intermetallic Sr4Pd3Sn (Pmm2) | r²SCAN | elastic constant (C44): 14.6 GPa | elastic constant (C55): 19.2 GPa | elastic constant (C66): 19.3 GPa
intermetallic MnCo4Ni4 (I4/mmm) | r²SCAN | elastic constant (C11): 351 GPa | elastic constant (C12): 72.7 GPa | elastic constant (C13): 168 GPa | elastic constant (C33): 280 GPa | elastic constant (C44): 138 GPa | elastic constant (C66): 45.3 GPa
SrPb2Sb2 (R-3m) | r2SCAN+rVV10 | elastic constant (C11): 75.2 GPa | elastic constant (C12): 21.0 GPa | elastic constant (C13): 22.7 GPa | elastic constant (C33): 39.3 GPa | elastic constant (C44): 25.7 GPa | elastic constant (C14): -12.6 GPa
Mg2CrTaO6 (P21/m) | r2SCAN+U | elastic constant (C44): 87.2 GPa | elastic constant (C55): 115 GPa | elastic constant (C66): 98.5 GPa | elastic constant (C15): 4.9 GPa | elastic constant (C25): 1.0 GPa | elastic constant (C35): 1.2 GPa
K5TlBr6 (potassium thallium bromide) (C2/m) | r2SCAN+rVV10 | elastic constant (C46): 7.7 GPa
intermetallic VCoAl2 (P4/mmm) | r²SCAN | elastic constant (C11): 289 GPa | elastic constant (C12): 67.6 GPa | elastic constant (C13): 123 GPa | elastic constant (C33): 217 GPa | elastic constant (C44): 154 GPa | elastic constant (C66): 97.2 GPa
Cd3Se2S (Cc) | r2SCAN+rVV10 | elastic constant (C44): 13.0 GPa | elastic constant (C55): 12.9 GPa | elastic constant (C66): 17.8 GPa | elastic constant (C15): 6.9 GPa | elastic constant (C25): -6.8 GPa | elastic constant (C35): 0.0 GPa
Ag3SnSe2S2 (C2) | r2SCAN+rVV10 | elastic constant (C46): -0.5 GPa
LaTa4Ge2 (lanthanum tantalum germanide) (Cmmm) | r²SCAN | elastic constant (C44): 85.2 GPa | elastic constant (C55): 91.4 GPa | elastic constant (C66): 80.2 GPa
Sr2GdNbO6 (P21/c) | r²SCAN | elastic constant (C46): 7.2 GPa
Ca4PNSe (Cmcm) | r²SCAN | elastic constant (C11): 112 GPa | elastic constant (C12): 28.0 GPa | elastic constant (C13): 37.8 GPa | elastic constant (C22): 129 GPa | elastic constant (C23): 29.7 GPa | elastic constant (C33): 111 GPa
TbFeO3 (Pnma) | r2SCAN+U | elastic constant (C44): 91.6 GPa | elastic constant (C55): 85.0 GPa | elastic constant (C66): 120 GPa
SrLa2RhO6 (strontium lanthanum rhodium oxide) (P21/c) | r²SCAN | elastic constant (C44): 49.1 GPa | elastic constant (C55): 35.1 GPa | elastic constant (C66): 70.4 GPa | elastic constant (C15): 0.1 GPa | elastic constant (C25): 21.3 GPa | elastic constant (C35): -11.6 GPa
intermetallic Ca2Al5 (C2/m) | r²SCAN | elastic constant (C11): 90.2 GPa | elastic constant (C12): 35.7 GPa | elastic constant (C13): 30.0 GPa | elastic constant (C22): 109 GPa | elastic constant (C23): 35.3 GPa | elastic constant (C33): 105 GPa
C16H10AgClN4O6 (P-1) | r2SCAN+rVV10 | elastic constant (C24): -1.1 GPa | elastic constant (C25): 1.8 GPa | elastic constant (C26): -9.6 GPa | elastic constant (C34): -1.8 GPa | elastic constant (C35): 9.8 GPa | elastic constant (C36): -10.4 GPa
CaLa2GeO6 (R-3) | r²SCAN | elastic constant (C11): 244 GPa | elastic constant (C12): 100 GPa | elastic constant (C13): 87.1 GPa | elastic constant (C33): 240 GPa | elastic constant (C44): 47.3 GPa | elastic constant (C14): -20.3 GPa
Y5SbP4 (R-3m) | r²SCAN | elastic constant (C11): 152 GPa | elastic constant (C12): 41.6 GPa | elastic constant (C13): 56.9 GPa | elastic constant (C33): 147 GPa | elastic constant (C44): 70.7 GPa | elastic constant (C14): 17.8 GPa
monoclinic K2TeBr6 (P21/c) | r2SCAN+rVV10 | elastic constant (C46): 1.4 GPa
intermetallic Ti5Co4Pt (P4/mmm) | r²SCAN | elastic constant (C11): 220 GPa | elastic constant (C12): 123 GPa | elastic constant (C13): 146 GPa | elastic constant (C33): 246 GPa | elastic constant (C44): 86.0 GPa | elastic constant (C66): 86.0 GPa
Y3IrI3 (yttrium iridium iodide) (P21/m) | r2SCAN+rVV10 | elastic constant (C11): 50.4 GPa | elastic constant (C12): 21.8 GPa | elastic constant (C13): 9.5 GPa | elastic constant (C22): 62.0 GPa | elastic constant (C23): 13.7 GPa | elastic constant (C33): 60.4 GPa
MgCr3O9 (magnesium chromium oxide) (Cc) | r2SCAN+U | elastic constant (C44): 16.9 GPa | elastic constant (C55): 23.4 GPa | elastic constant (C66): 27.6 GPa | elastic constant (C15): -6.0 GPa | elastic constant (C25): -1.0 GPa | elastic constant (C35): -0.1 GPa
ferrous fluoroborate (C2/m) | r2SCAN+U+rVV10 | elastic constant (C46): -5.4 GPa
Bi4As2Se3 (P-3m1) | r2SCAN+rVV10 | elastic constant (C11): 104 GPa | elastic constant (C12): 26.3 GPa | elastic constant (C13): 25.1 GPa | elastic constant (C33): 48.7 GPa | elastic constant (C44): 28.5 GPa | elastic constant (C14): -13.9 GPa
intermetallic Pd3Pt4In2 (C2/m) | r²SCAN | elastic constant (C11): 264 GPa | elastic constant (C12): 173 GPa | elastic constant (C13): 152 GPa | elastic constant (C22): 242 GPa | elastic constant (C23): 173 GPa | elastic constant (C33): 272 GPa
NbVGaC (niobium vanadium gallium carbide) (P-3m1) | r²SCAN | elastic constant (C11): 304 GPa | elastic constant (C12): 71.1 GPa | elastic constant (C13): 153 GPa | elastic constant (C33): 282 GPa | elastic constant (C44): 142 GPa | elastic constant (C14): -9.7 GPa
LiInMo2O8 (C2/c) | r²SCAN | elastic constant (C11): 197 GPa | elastic constant (C12): 88.3 GPa | elastic constant (C13): 89.1 GPa | elastic constant (C22): 180 GPa | elastic constant (C23): 81.9 GPa | elastic constant (C33): 203 GPa
intermetallic WRhIr (P21/m) | r²SCAN | elastic constant (C44): 178 GPa | elastic constant (C55): 176 GPa | elastic constant (C66): 151 GPa | elastic constant (C15): -13.4 GPa | elastic constant (C25): 9.2 GPa | elastic constant (C35): -3.3 GPa
Ag2CdGeTeSe3 (Cm) | r2SCAN+rVV10 | elastic constant (C11): 74.5 GPa | elastic constant (C12): 30.3 GPa | elastic constant (C13): 42.8 GPa | elastic constant (C22): 67.5 GPa | elastic constant (C23): 40.3 GPa | elastic constant (C33): 58.3 GPa
LaW2B6 (lanthanum tungsten boride) (Immm) | r²SCAN | elastic constant (C11): 438 GPa | elastic constant (C12): 174 GPa | elastic constant (C13): 87.7 GPa | elastic constant (C22): 414 GPa | elastic constant (C23): 179 GPa | elastic constant (C33): 519 GPa
intermetallic Zr3Pd12In (P4/mmm) | r²SCAN | elastic constant (C11): 263 GPa | elastic constant (C12): 137 GPa | elastic constant (C13): 137 GPa | elastic constant (C33): 257 GPa | elastic constant (C44): 96.5 GPa | elastic constant (C66): 99.1 GPa
AgPS4 (P-1) | r2SCAN+rVV10 | elastic constant (C24): 11.9 GPa | elastic constant (C25): -11.2 GPa | elastic constant (C26): -10.9 GPa | elastic constant (C34): 11.1 GPa | elastic constant (C35): -13.0 GPa | elastic constant (C36): -11.9 GPa
sodium ferrate(IV) (P-1) | r2SCAN+U | elastic constant (C11): 118 GPa | elastic constant (C12): 36.0 GPa | elastic constant (C13): 30.8 GPa | elastic constant (C22): 114 GPa | elastic constant (C23): 38.2 GPa | elastic constant (C33): 89.4 GPa